Simulation summary

Formula, Symmetry, Theory, Density of states within about 0.2 eV of the Fermi level [states/eV per atom], Mean Fermi velocity [10⁵ m/s], Shear modulus (Hill average) [GPa], Young's modulus (Hill average) [GPa], Elastic constant C11 [GPa], Elastic constant C12 [GPa]
AgCuAl, P-6m2, PBEsol, 0.191, 11.79, 48.43, 128.5, 217.9, 100.9